Computed values

wurtzite GaAs | GW (G0W0 from PBE) | theoretical band gap: 0.9 eV [lab value: GaAs (phase not stated): band gap 1.42 eV (approximate, undoped)]